DFT results

PBEsol predicts that BaCu3O4 in Cmmm has a density of states within about 0.4 eV of the Fermi level of 0.328 states/eV per atom, a spin polarisation near the Fermi level of 4.51 % and a largest spin moment on one atom of 0.206 μB.
PBEsol gives orthorhombic TiV2Mn in Immm, no. 71 a density of states within about 0.4 eV of the Fermi level of 1.025 states/eV per atom.